With PET-OMAD-S (machine-learned potential), we obtain for cubic ZrPd3 (Pm-3m) (fixed YPd3 cell) a bulk modulus of 130 GPa.